First-principles data

When the (010) SrAgBiSe$_3$ surface (P2$_1$/m) (slab thickness = 8.4 Å) is calculated with DFT (r2SCAN), the theoretical smallest direct gap is 1.630 eV.
We ran DFT (r2SCAN) on LaYbS$_3$ (Cmcm) and found that its shear modulus (Hill average) is 39.26 GPa, its Young's modulus (Hill average) is 101.3 GPa, its Poisson's ratio (Hill average) is 0.290, its longitudinal speed of sound in a polycrystal is 4.816 km/s, its transverse speed of sound in a polycrystal is 2.620 km/s and its elastic Debye temperature is 302.9 K.